Li2S (Pnma): theory against experiment

Bulk modulus: calculated: PBEsol+D3 48.36 GPa; DFT-r2SCAN 41.6 GPa; DFT-PBEsol 43.58 GPa; PBEsol+D3(BJ) 50 GPa; DFT-PBE 40 GPa; PET-OMat-S (machine-learned potential) 39.77 GPa | expt.: 137 GPa (anti-PbCl2 type)